Within r2SCAN + spin-orbit coupling, HfMnNi6 (P4/mmm) is found to have an orbital moments (spins along c, Hf) of -0.001 μB, an orbital moments (spins along c, Mn) of 0.017 μB and an orbital moments (spins along a, Mn) of 0.016 μB.